First-principles data

tetragonal La2RuIn8 (space group #123)
functional: DFT (r2SCAN)
G: 40.2 GPa
Young modulus: 100 GPa
Poisson's ratio σ: 0.25
density: 7.77 g/cc
bulk modulus B: 65.8 GPa
elastic anisotropy index Aᵁ: 0.01

rhombohedral Sc8CSe3S3 (space group #166)
functional: DFT (r2SCAN)
G: 59.8 GPa
Young modulus: 146 GPa
Poisson's ratio σ: 0.22
density: 4.02 g/cc
bulk modulus B: 86.7 GPa
elastic anisotropy index Aᵁ: 0.36

orthorhombic MgMnO(AsO4) (space group #19)
functional: r2SCAN+U
G: 27.1 GPa
Young modulus: 71.0 GPa
Poisson's ratio σ: 0.31
density: 3.81 g/cc
bulk modulus B: 55.8 GPa
elastic anisotropy index Aᵁ: 1.4

MgMnGa4Se8 (space group P-4)
functional: r2SCAN+rVV10
G: 21.8 GPa
Young modulus: 55.5 GPa
Poisson's ratio σ: 0.27
density: 4.72 g/cc
bulk modulus B: 40.9 GPa
elastic anisotropy index Aᵁ: 1.2

melilite-type Ba2CuGe2O7
functional: DFT (r2SCAN)
G: 34.8 GPa
Young modulus: 91.5 GPa
Poisson's ratio σ: 0.32
density: 5.04 g/cc
bulk modulus B: 81.5 GPa
elastic anisotropy index Aᵁ: 0.18

orthorhombic Ca2Rh2Sn (space group #71)
functional: DFT (r2SCAN)
G: 31.9 GPa
Young modulus: 84.4 GPa
Poisson's ratio σ: 0.32
density: 6.11 g/cc
bulk modulus B: 74.8 GPa
elastic anisotropy index Aᵁ: 0.63

hexagonal Y4C2BiS (space group #187)
functional: DFT (r2SCAN)
G: 58.9 GPa
Young modulus: 146 GPa
Poisson's ratio σ: 0.24
density: 6.13 g/cc
bulk modulus B: 95.2 GPa
elastic anisotropy index Aᵁ: 0.04

tetragonal Ca2Pd4GeSb3 (space group #115)
functional: DFT (r2SCAN)
G: 14.0 GPa
Young modulus: 39.9 GPa
Poisson's ratio σ: 0.42
density: 7.24 g/cc
bulk modulus B: 85.0 GPa
elastic anisotropy index Aᵁ: 0.26

monoclinic CrNi3P4 (space group #6)
functional: DFT (r2SCAN)
G: 87.0 GPa
Young modulus: 216 GPa
Poisson's ratio σ: 0.24
density: 6.00 g/cc
bulk modulus B: 134 GPa
elastic anisotropy index Aᵁ: 0.27

monoclinic La2Ni2Ag3 (space group #12)
functional: DFT (r2SCAN)
G: 26.0 GPa
Young modulus: 70.1 GPa
Poisson's ratio σ: 0.35
density: 8.40 g/cc
bulk modulus B: 76.2 GPa
elastic anisotropy index Aᵁ: 0.46

Ag2S2O7 (space group P-1)
functional: DFT (r2SCAN)
G: 10.6 GPa
Young modulus: 29.4 GPa
Poisson's ratio σ: 0.38
density: 4.56 g/cc
bulk modulus B: 37.6 GPa
elastic anisotropy index Aᵁ: 2.5

Ba6SeS5 (space group C2/m)
functional: r2SCAN+rVV10
G: 26.0 GPa
Young modulus: 65.5 GPa
Poisson's ratio σ: 0.26
density: 4.43 g/cc
bulk modulus B: 45.5 GPa
elastic anisotropy index Aᵁ: 0.99

tetragonal SrCaPd2 (space group #123)
functional: DFT (r2SCAN)
G: 20.1 GPa
Young modulus: 53.5 GPa
Poisson's ratio σ: 0.33
density: 6.03 g/cc
bulk modulus B: 52.8 GPa
elastic anisotropy index Aᵁ: 0.08

orthorhombic KV2SbO8 (space group #62)
functional: DFT (r2SCAN)
G: 26.1 GPa
Young modulus: 63.4 GPa
Poisson's ratio σ: 0.21
density: 3.68 g/cc
bulk modulus B: 32.1 GPa
elastic anisotropy index Aᵁ: 2.2

tetragonal Sr2RhPt3Si4 (space group #115)
functional: DFT (r2SCAN)
G: 49.8 GPa
Young modulus: 132 GPa
Poisson's ratio σ: 0.32
density: 9.00 g/cc
bulk modulus B: 124 GPa
elastic anisotropy index Aᵁ: 1.1

tetragonal LaPtAuGa2 (space group #129)
functional: DFT (r2SCAN)
G: 28.6 GPa
Young modulus: 79.1 GPa
Poisson's ratio σ: 0.39
density: 11 g/cc
bulk modulus B: 115 GPa
elastic anisotropy index Aᵁ: 1.8

Nb4FeRu5 (space group C2/m)
functional: DFT (r2SCAN)
G: 91.2 GPa
Young modulus: 242 GPa
Poisson's ratio σ: 0.33
density: 10.2 g/cc
bulk modulus B: 235 GPa
elastic anisotropy index Aᵁ: 0.32

MgMn4Si8O22 (space group P1)
functional: r2SCAN+U
G: 45.3 GPa
Young modulus: 115 GPa
Poisson's ratio σ: 0.26
density: 3.32 g/cc
bulk modulus B: 75.6 GPa
elastic anisotropy index Aᵁ: 1.3

trigonal NbSeS (space group #164)
functional: r2SCAN+rVV10
G: 28.3 GPa
Young modulus: 71.1 GPa
Poisson's ratio σ: 0.25
density: 5.38 g/cc
bulk modulus B: 36.3 GPa
elastic anisotropy index Aᵁ: 4.2

orthorhombic TiRhIrPt (space group #47)
functional: DFT (r2SCAN)
G: 170 GPa
Young modulus: 425 GPa
Poisson's ratio σ: 0.25
density: 15.6 g/cc
bulk modulus B: 281 GPa
elastic anisotropy index Aᵁ: 0.33

rhombohedral ScAl3Ge3 (space group #148)
functional: DFT (r2SCAN)
G: 43.8 GPa
Young modulus: 108 GPa
Poisson's ratio σ: 0.24
density: 3.99 g/cc
bulk modulus B: 67.8 GPa
elastic anisotropy index Aᵁ: 0.22

rhombohedral Pd3PtIn4 (space group #146)
functional: DFT (r2SCAN)
G: 37.8 GPa
Young modulus: 104 GPa
Poisson's ratio σ: 0.37
density: 11.3 g/cc
bulk modulus B: 132 GPa
elastic anisotropy index Aᵁ: 0.10

tetragonal Y2VPt9 (space group #123)
functional: DFT (r2SCAN)
G: 84.1 GPa
Young modulus: 222 GPa
Poisson's ratio σ: 0.32
density: 16.8 g/cc
bulk modulus B: 203 GPa
elastic anisotropy index Aᵁ: 0.29

monoclinic TaNb2Te6 (space group #12)
functional: r2SCAN+rVV10
G: 25.9 GPa
Young modulus: 64.4 GPa
Poisson's ratio σ: 0.24
density: 7.85 g/cc
bulk modulus B: 37.5 GPa
elastic anisotropy index Aᵁ: 2.1